rhombohedral MgTa$_4$N$_3$ (magnesium tantalum nitride) (space group R$\bar{3}$m) (partner: GaN(10-10)) was studied in DFT-r2SCAN, where its adhesion energy per unit area on GaN(10$\bar{1}$0) from r2SCAN DFT equals 2.10 J/m² and its W$_{ad}$/W$_{coh}$ on GaN(10$\bar{1}$0) (r2SCAN) equals 0.52. Within DFT-r2SCAN, Sc6Ga2C (space group Fm-3m) (partner: GaN(10-10)) is found to have an adhesion energy per unit area on GaN(10$\bar{1}$0) from r2SCAN DFT of 2.63 J/m², a W$_{ad}$/W$_{coh}$ on GaN(10$\bar{1}$0) (r2SCAN) of 1.07 and an interface energy with GaN(10$\bar{1}$0) (r2SCAN) of 0.47 J/m². HfRu2PtIn2 (space group P4/mmm) (partner: GaN(10-10)) was studied in DFT-r2SCAN, where its adhesion energy per unit area on GaN(10$\bar{1}$0) from r2SCAN DFT equals 2.00 J/m² and its W$_{ad}$/W$_{coh}$ on GaN(10$\bar{1}$0) (r2SCAN) equals 0.61. tetragonal Ni-Be-Zn compound Ni$_2$BeZn (space group P4/mmm) (partner: GaN(10-10), face: (0 0 1)) was studied in DFT-r2SCAN, where its adhesion energy per unit area on GaN(10$\bar{1}$0) from r2SCAN DFT equals 2.44 J/m² and its W$_{ad}$/W$_{coh}$ on GaN(10$\bar{1}$0) (r2SCAN) equals 0.56.